GGA-PBEsol predicts that KNaVF6 (F-43m) (+1% biaxial strain in the (001) plane) has a computed band gap E$_g$ of 0.00 eV.

PBE0 gives tetragonal Ba$_2$TiSnO$_6$ (No. 123) (at a pressure of 6 GPa) a computed band gap E$_g$ of 4.09 eV.

GGA-PBEsol predicts that monoclinic PbGeCSi (No. 6) has a computed band gap E$_g$ of 0.00 eV.

GGA-PBE gives MnFe3PdNi3 (P4mm) (+0.5% uniaxial strain along [110]) a computed band gap E$_g$ of 0.00 eV.